According to PBEsol, Ta3FeNi [Cmme] (2 + 2 superlattice) has an average distance d$_{avg}$ from Fe to the 9 nearest atoms of 2.603 angstrom.

At the r2SCAN level, Hf2Zr2FeCoNi2 [Amm2] (1 + 1 superlattice) shows an average distance d$_{avg}$ from Fe to the 9 nearest atoms of 2.665 angstrom.